Simulation summary

When RbSb2F7 (P21/m) is calculated with HSE06, the calculated electronic band gap is 5.97 eV.
Measurements on TaC (Fm-3m) find a formation enthalpy of -34.2 kcal/mol (NaCl type, 298 K). When rocksalt TaC (Fm-3m) is calculated with r²SCAN, the formation energy is -0.67 eV atom⁻¹.